First-principles data

At the MACE-MPA-0 (machine-learned potential) level, trigonal ZrSc2Ba3O9 (space group P-3m1) shows a bulk modulus K of 122 GPa. According to GGA-PBEsol, trigonal Zr3TiC2Ga2 (space group P3m1) has a bulk modulus K of 138 GPa. According to EAM (force field), ZrPt6Ag (space group Cmmm) (Cmmm order) has a bulk modulus K of 192 GPa. At the PBEsol+SOC level, cubic AuRh2Ge (space group Fm-3m) (on the lattice of Rh2CuGe) shows a bulk modulus K of 391 GPa. According to MACE-MPA-0 (machine-learned potential), rhombohedral Ni6Fe (space group R-3m) has a bulk modulus K of 200 GPa. At the SOGGA level, orthorhombic AlIn4As2Sb3 (space group Imm2) shows a bulk modulus K of 51 GPa. At the SevenNet-l3i5 (machine-learned potential) level, FeCo4Zn5 (space group P4/mmm) (remark: doubtful: it relaxed to a cell whose proportions differ from the given one's by over 8%) shows a bulk modulus K of 144 GPa. At the SevenNet-l3i5 (machine-learned potential) level, rhombohedral Mn3Co4 (space group R-3m) shows a bulk modulus K of 318 GPa.